First-principles data

SrO (100)/AlGaN₂ (010) [wurtzite (10-10)] by r2SCAN+rVV10 -> work of separation 1.03 J/m², shortest distance across 1.93 Å, interface dipole -2.20 eV
Fm-3m HfO2(111) on P-31m InSiTe3(0001) by r2SCAN+rVV10 -> work of separation 0.293 J/m², shortest distance across 3.31 Å, interface dipole 0.0162 eV
F-43m InSb(110) on P4/nmm LaOF(100) by r2SCAN+rVV10 -> work of separation 0.383 J/m², shortest distance across 2.10 Å, interface dipole 1.44 eV
Cu₂ZnSiTe₄ (001) contacted by Zr₃AlN (001) by r2SCAN+rVV10 with HSE06 band edges (remark: this method failed a lab check: a barrier's change between two metals on one substrate) -> electron barrier 0.635 eV, hole barrier 0.243 eV
ZrRh₃ (110)/orthorhombic SrZrO₃ (010) by r2SCAN+rVV10 (remark: this method failed a lab check: work of separation) -> work of separation 2.08 J/m²
PtTe–monolayer Bi₂Se₃ interface by r2SCAN+rVV10 with HSE06 band edges (remark: this method failed a lab check: a barrier's change between two contacts, against spectra) -> hole barrier 1.39 eV
MgF₂ (110)/InGaSb₂ (100) [zincblende (110)] by r2SCAN+rVV10 with HSE06 band edges -> valence offset (film less substrate) -6.76 eV, conduction offset (film less substrate) 2.76 eV
cubic C (100)/NaF (100) by r2SCAN+rVV10 with HSE06 band edges -> valence offset (film less substrate) 1.88 eV, conduction offset (film less substrate) -1.65 eV
HoHg (110)/TiW (110) [bcc (110)] by r2SCAN+rVV10 -> work of separation 2.98 J/m², shortest distance across 2.92 Å, contact potential -0.841 eV
P4/nmm LaSF(101) on I-42d CuInSe2(110), fit 3 by r2SCAN+rVV10 -> work of separation 0.617 J/m², shortest distance across 2.28 Å, interface dipole -0.449 eV
YNi₂ (111)/Cu (111) by r2SCAN+rVV10 -> work of separation 3.14 J/m², shortest distance across 2.49 Å, contact potential -1.22 eV
La₄O₄Se₃ (100)/LiI (100) by r2SCAN+rVV10 with HSE06 band edges -> valence offset (film less substrate) 0.920 eV, conduction offset (film less substrate) -1.81 eV
Ag₂SiO₃ (010)/SnO₂ (100) by r2SCAN+rVV10 -> work of separation 1.14 J/m², shortest distance across 1.99 Å, interface dipole -0.551 eV
hexagonal CdS (101̄0)/BaSnO₃ (100) by r2SCAN+rVV10 -> work of separation 0.891 J/m², shortest distance across 2.23 Å, interface dipole 1.47 eV
MoTeSe/MoSTe heterobilayer by r2SCAN+rVV10 with HSE06 band edges (remark: this method failed a lab check: barrier for holes) -> hole barrier from the lower sheet into the upper 0.927 eV
RbHoSe₂ (0001)/GaAs (111)B by r2SCAN+rVV10 -> work of separation 0.599 J/m², shortest distance across 3.42 Å, interface dipole -3.37 eV
SnS (100)/KDyS₂ (101̄4), fit 2 by r2SCAN+rVV10 with HSE06 band edges (remark: 4f levels left out) -> valence offset (film less substrate) 1.10 eV, conduction offset (film less substrate) -0.828 eV
hexagonal GaN (112̄0)/MgNb₂O₆ (100) by r2SCAN+rVV10 -> work of separation 1.51 J/m², shortest distance across 2.01 Å, interface dipole 1.87 eV
TiAl (001)/FeSe₂ (101) by r2SCAN+rVV10 -> shortest distance across 2.39 Å, interface dipole 0.0860 eV
HoNiSb (110)/Ba₄Sb₂O (001) by r2SCAN+rVV10 -> work of separation 0.843 J/m², shortest distance across 2.57 Å, interface dipole 0.881 eV
Pnma GdAlO3(110) on P63/mmc BN(0001) by r2SCAN+rVV10 with HSE06 band edges (remark: 4f levels left out) -> valence offset (film less substrate) 0.213 eV, conduction offset (film less substrate) 1.53 eV
Cu₂CdGeTe₄ (110)/MoSe₂ (0001) by r2SCAN+rVV10 with HSE06 band edges -> valence offset (film less substrate) 0.658 eV, conduction offset (film less substrate) -0.218 eV
GaAs₁₋ₓPₓ (x = 0.875)/Al₀.₆₈₇₅Ga₀.₃₁₂₅As₀.₁₂₅P₀.₈₇₅ heterostructure, pseudomorphic on GaAs(001) by HSE06 + spin-orbit coupling -> electron barrier from the first layer into the second -0.197 eV, hole barrier from the first layer into the second 0.415 eV, theoretical first layer's gap 1.61 eV, theoretical second layer's gap 1.83 eV
Pm-3m Pd3Sn(110) on P-43m Cu3NbS4(110), fit 2 by r2SCAN+rVV10 (remark: this method failed a lab check: work of separation) -> work of separation 1.55 J/m²
I4/mmm Rb2CaH4(001) on F-43m ErNiSb(100) by r2SCAN+rVV10 with HSE06 band edges (remark: 4f levels left out) -> valence offset (film less substrate) -3.50 eV, conduction offset (film less substrate) 0.529 eV
MoO₃ (100)/Hf₂N₂S (0001) by r2SCAN+rVV10 -> work of separation 0.478 J/m², shortest distance across 2.20 Å, interface dipole 1.38 eV
Ba₂ZrO₄ (001)/TiPtSn (110) by r2SCAN+rVV10 with HSE06 band edges -> valence offset (film less substrate) -3.94 eV, conduction offset (film less substrate) -0.535 eV
PbTe (110)/SrNb₂O₆ (010) by r2SCAN+rVV10 with HSE06 band edges -> valence offset (film less substrate) 3.52 eV, conduction offset (film less substrate) -0.610 eV
NiAlGe (F-43m) by r²SCAN -> volume 14.6 Å³/atom
AlSb (100) contacted by TaC (100) by r2SCAN+rVV10 with HSE06 band edges (remark: this method failed a lab check: a barrier's change between two metals on one substrate) -> electron barrier 1.22 eV, hole barrier 0.336 eV
ZrSi₂/AlSb (001) metal-semiconductor junction by r²SCAN -> interface energy 0.664 J/m²
Ni (100)–monolayer arsenene interface by r2SCAN+rVV10 (remark: the sheet didn't stay whole) -> unrelaxed work of separation 2.11 J/m², spacing 2.01 Å, work function of the contact 5.04 eV, change of vacuum level on adding the sheet -0.411 eV